When a Ru-for-Al substitution in corundum (Al2O3) (charge +2, spin 3/2, about C3 symmetry, nucleus: Ru with 6 O at 1.89 to 1.96 Å, part of the defect and with the most spin) is calculated with PBEsol on HSE06 geometries (remark: transition-metal guests' couplings missed their lab check; the orbital term is left out, and may be large), the isotropic ¹⁰¹Ru hyperfine coupling a is 45.3 MHz and the axial ¹⁰¹Ru hyperfine coupling b (A∥ = a + 2b) is -0.34 MHz.